Simulation summary

Au4Ag2Pd5 [P-1, No. 2] by r²SCAN => bare plasma frequency ωpl 5.01 eV, rms electron group velocity at EF 6.99 ×10⁵ m/s, ρλ 14.4 ×10⁻¹⁶ Ω m², smallest principal plasma frequency 4.51 eV, highest plasma frequency ωp in any direction 5.33 eV, ρλ along the most favorable axis 13.3 ×10⁻¹⁶ Ω m²
CoNi2Ir3 [C2/m] by r²SCAN => bare plasma frequency ωpl 6.47 eV, rms electron group velocity at EF 4.50 ×10⁵ m/s, ρλ 6.12 ×10⁻¹⁶ Ω m², smallest principal plasma frequency 5.37 eV, highest plasma frequency ωp in any direction 7.29 eV, ρλ along the most favorable axis 5.14 ×10⁻¹⁶ Ω m²
Sc4Rh2PtIn [R-3m] by r²SCAN => bare plasma frequency ωpl 4.80 eV, rms electron group velocity at EF 5.55 ×10⁵ m/s, ρλ 12.5 ×10⁻¹⁶ Ω m², smallest principal plasma frequency 4.75 eV, highest plasma frequency ωp in any direction 4.83 eV, ρλ along the most favorable axis 12.4 ×10⁻¹⁶ Ω m²
VRu [Pmma] by r²SCAN => bare plasma frequency ωpl 2.76 eV, rms electron group velocity at EF 3.05 ×10⁵ m/s, ρλ 22.3 ×10⁻¹⁶ Ω m², smallest principal plasma frequency 1.85 eV, highest plasma frequency ωp in any direction 3.39 eV, ρλ along the most favorable axis 14.9 ×10⁻¹⁶ Ω m²
InCuSr [P2_1/m, No. 11] by r²SCAN => bare plasma frequency ωpl 3.90 eV, rms electron group velocity at EF 5.41 ×10⁵ m/s, ρλ 18.8 ×10⁻¹⁶ Ω m², smallest principal plasma frequency 2.67 eV, highest plasma frequency ωp in any direction 4.61 eV, ρλ along the most favorable axis 13.7 ×10⁻¹⁶ Ω m²
AgCu4 [P4/nmm, No. 129] by r²SCAN => bare plasma frequency ωpl 8.53 eV, rms electron group velocity at EF 11.1 ×10⁵ m/s, ρλ 7.73 ×10⁻¹⁶ Ω m², smallest principal plasma frequency 8.16 eV, highest plasma frequency ωp in any direction 8.70 eV, ρλ along the most favorable axis 7.23 ×10⁻¹⁶ Ω m²
AlCrTa [Imma, No. 74] by r²SCAN => bare plasma frequency ωpl 2.19 eV, rms electron group velocity at EF 2.19 ×10⁵ m/s, ρλ 23.9 ×10⁻¹⁶ Ω m², smallest principal plasma frequency 1.83 eV, highest plasma frequency ωp in any direction 2.69 eV, ρλ along the most favorable axis 16.3 ×10⁻¹⁶ Ω m²
In2AuLa3 [P4/mmm, No. 123] by r²SCAN => bare plasma frequency ωpl 3.76 eV, rms electron group velocity at EF 4.56 ×10⁵ m/s, ρλ 18.7 ×10⁻¹⁶ Ω m², smallest principal plasma frequency 3.67 eV, highest plasma frequency ωp in any direction 3.95 eV, ρλ along the most favorable axis 16.3 ×10⁻¹⁶ Ω m²
Ga2Zn5Mn4 [P2/m, No. 10] by r²SCAN => bare plasma frequency ωpl 2.93 eV, rms electron group velocity at EF 3.16 ×10⁵ m/s, ρλ 19.8 ×10⁻¹⁶ Ω m², smallest principal plasma frequency 2.37 eV, highest plasma frequency ωp in any direction 3.48 eV, ρλ along the most favorable axis 14.7 ×10⁻¹⁶ Ω m²
BaPt4Si4 [I4/m] by r²SCAN => bare plasma frequency ωpl 2.49 eV, rms electron group velocity at EF 4.38 ×10⁵ m/s, ρλ 38.9 ×10⁻¹⁶ Ω m², smallest principal plasma frequency 2.40 eV, highest plasma frequency ωp in any direction 2.65 eV, ρλ along the most favorable axis 35.6 ×10⁻¹⁶ Ω m²
RhVO4 [Cmmm] by r²SCAN => bare plasma frequency ωpl 2.77 eV, rms electron group velocity at EF 2.79 ×10⁵ m/s, ρλ 18.8 ×10⁻¹⁶ Ω m², smallest principal plasma frequency 2.43 eV, highest plasma frequency ωp in any direction 3.01 eV, ρλ along the most favorable axis 16.1 ×10⁻¹⁶ Ω m²
Sc3Ir2Ag [P4/mmm] by r²SCAN => bare plasma frequency ωpl 3.90 eV, rms electron group velocity at EF 4.91 ×10⁵ m/s, ρλ 17.3 ×10⁻¹⁶ Ω m², smallest principal plasma frequency 3.47 eV, highest plasma frequency ωp in any direction 4.64 eV, ρλ along the most favorable axis 12.6 ×10⁻¹⁶ Ω m²
WFe22B6 [F-43m] by r²SCAN => bare plasma frequency ωpl 2.77 eV, rms electron group velocity at EF 2.29 ×10⁵ m/s, ρλ 19.8 ×10⁻¹⁶ Ω m², transport spin polarization 78 %
Ir2BaGe2 [I4/mmm, No. 139] by r²SCAN => bare plasma frequency ωpl 3.06 eV, rms electron group velocity at EF 6.17 ×10⁵ m/s, ρλ 33.4 ×10⁻¹⁶ Ω m², smallest principal plasma frequency 2.60 eV, highest plasma frequency ωp in any direction 3.81 eV, ρλ along the most favorable axis 24.1 ×10⁻¹⁶ Ω m²
MoWC [P2_1/c, No. 14] by r²SCAN => bare plasma frequency ωpl 4.63 eV, rms electron group velocity at EF 4.52 ×10⁵ m/s, ρλ 11.1 ×10⁻¹⁶ Ω m², smallest principal plasma frequency 4.06 eV, highest plasma frequency ωp in any direction 4.90 eV, ρλ along the most favorable axis 9.94 ×10⁻¹⁶ Ω m²
AgNi6W [P4/mmm, No. 123] by r²SCAN => bare plasma frequency ωpl 3.01 eV, rms electron group velocity at EF 3.15 ×10⁵ m/s, ρλ 19.3 ×10⁻¹⁶ Ω m², smallest principal plasma frequency 1.77 eV, highest plasma frequency ωp in any direction 3.47 eV, ρλ along the most favorable axis 14.9 ×10⁻¹⁶ Ω m²
RbPTeSe3 [C2/m, No. 12] by r2SCAN+rVV10 => bare plasma frequency ωpl 2.51 eV, rms electron group velocity at EF 4.72 ×10⁵ m/s, ρλ 46.4 ×10⁻¹⁶ Ω m², smallest principal plasma frequency 0.61 eV, highest plasma frequency ωp in any direction 4.15 eV, ρλ along the most favorable axis 19.6 ×10⁻¹⁶ Ω m²
Zr5HfN5 [C2/m, No. 12] by r²SCAN => bare plasma frequency ωpl 4.22 eV, rms electron group velocity at EF 4.65 ×10⁵ m/s, ρλ 14.8 ×10⁻¹⁶ Ω m², smallest principal plasma frequency 3.29 eV, highest plasma frequency ωp in any direction 4.75 eV, ρλ along the most favorable axis 12.6 ×10⁻¹⁶ Ω m²
RuNiLa2B2N2 [P-4m2, No. 115] by r²SCAN => bare plasma frequency ωpl 3.56 eV, rms electron group velocity at EF 5.20 ×10⁵ m/s, ρλ 21.0 ×10⁻¹⁶ Ω m², smallest principal plasma frequency 3.20 eV, highest plasma frequency ωp in any direction 3.73 eV, ρλ along the most favorable axis 18.4 ×10⁻¹⁶ Ω m²
SrPd3Au9 [C2/m] by r²SCAN => bare plasma frequency ωpl 4.70 eV, rms electron group velocity at EF 6.97 ×10⁵ m/s, ρλ 16.6 ×10⁻¹⁶ Ω m², smallest principal plasma frequency 4.13 eV, highest plasma frequency ωp in any direction 5.06 eV, ρλ along the most favorable axis 15.0 ×10⁻¹⁶ Ω m²
ZnPdLa2 [P2_1/m, No. 11] by r²SCAN => bare plasma frequency ωpl 2.85 eV, rms electron group velocity at EF 3.13 ×10⁵ m/s, ρλ 20.8 ×10⁻¹⁶ Ω m², smallest principal plasma frequency 2.52 eV, highest plasma frequency ωp in any direction 3.12 eV, ρλ along the most favorable axis 17.7 ×10⁻¹⁶ Ω m²
PtNi3Fe [P-1, No. 2] by r²SCAN => bare plasma frequency ωpl 5.05 eV, rms electron group velocity at EF 3.69 ×10⁵ m/s, ρλ 10.6 ×10⁻¹⁶ Ω m², smallest principal plasma frequency 4.94 eV, highest plasma frequency ωp in any direction 5.12 eV, ρλ along the most favorable axis 9.99 ×10⁻¹⁶ Ω m²
GaZrSc2 [P4/mmm, No. 123] by r²SCAN => bare plasma frequency ωpl 3.52 eV, rms electron group velocity at EF 3.57 ×10⁵ m/s, ρλ 14.9 ×10⁻¹⁶ Ω m², smallest principal plasma frequency 3.45 eV, highest plasma frequency ωp in any direction 3.66 eV, ρλ along the most favorable axis 14.0 ×10⁻¹⁶ Ω m²
ScTi3Sn2C2 [P3m1] by r²SCAN => bare plasma frequency ωpl 3.96 eV, rms electron group velocity at EF 4.98 ×10⁵ m/s, ρλ 16.6 ×10⁻¹⁶ Ω m², smallest principal plasma frequency 2.51 eV, highest plasma frequency ωp in any direction 4.51 eV, ρλ along the most favorable axis 13.2 ×10⁻¹⁶ Ω m²
PbTaSe2 [P-6m2] by r²SCAN => bare plasma frequency ωpl 4.35 eV, rms electron group velocity at EF 6.32 ×10⁵ m/s, ρλ 19.9 ×10⁻¹⁶ Ω m², smallest principal plasma frequency 2.52 eV, highest plasma frequency ωp in any direction 5.02 eV, ρλ along the most favorable axis 15.1 ×10⁻¹⁶ Ω m²
AlPt3 [Pm-3m, No. 221] by r²SCAN => bare plasma frequency ωpl 4.77 eV, rms electron group velocity at EF 4.32 ×10⁵ m/s, ρλ 9.85 ×10⁻¹⁶ Ω m²
Ga3RhLa3Si2 [P-62m, No. 189] by r²SCAN => bare plasma frequency ωpl 2.60 eV, rms electron group velocity at EF 4.18 ×10⁵ m/s, ρλ 32.4 ×10⁻¹⁶ Ω m², smallest principal plasma frequency 2.26 eV, highest plasma frequency ωp in any direction 3.16 eV, ρλ along the most favorable axis 20.1 ×10⁻¹⁶ Ω m²
SrCu9Si4 [I4/mcm] by r²SCAN => bare plasma frequency ωpl 3.25 eV, rms electron group velocity at EF 6.07 ×10⁵ m/s, ρλ 29.5 ×10⁻¹⁶ Ω m², smallest principal plasma frequency 2.48 eV, highest plasma frequency ωp in any direction 3.58 eV, ρλ along the most favorable axis 24.3 ×10⁻¹⁶ Ω m²
Zn4IrNi3 [Pmmm, No. 47] by r²SCAN => bare plasma frequency ωpl 4.57 eV, rms electron group velocity at EF 6.18 ×10⁵ m/s, ρλ 16.0 ×10⁻¹⁶ Ω m², smallest principal plasma frequency 4.27 eV, highest plasma frequency ωp in any direction 4.87 eV, ρλ along the most favorable axis 13.0 ×10⁻¹⁶ Ω m²
Ti4CN3 [P2/c, No. 13] by r²SCAN => bare plasma frequency ωpl 5.06 eV, rms electron group velocity at EF 5.55 ×10⁵ m/s, ρλ 11.3 ×10⁻¹⁶ Ω m², smallest principal plasma frequency 3.24 eV, highest plasma frequency ωp in any direction 5.90 eV, ρλ along the most favorable axis 8.54 ×10⁻¹⁶ Ω m²
Ag3YCa2 [P4/mmm, No. 123] by r²SCAN => bare plasma frequency ωpl 4.88 eV, rms electron group velocity at EF 5.57 ×10⁵ m/s, ρλ 12.5 ×10⁻¹⁶ Ω m², smallest principal plasma frequency 3.98 eV, highest plasma frequency ωp in any direction 5.28 eV, ρλ along the most favorable axis 11.4 ×10⁻¹⁶ Ω m²
Ga3MgCa [I-4m2, No. 119] by r²SCAN => bare plasma frequency ωpl 4.75 eV, rms electron group velocity at EF 9.21 ×10⁵ m/s, ρλ 20.6 ×10⁻¹⁶ Ω m², smallest principal plasma frequency 3.64 eV, highest plasma frequency ωp in any direction 5.22 eV, ρλ along the most favorable axis 17.4 ×10⁻¹⁶ Ω m²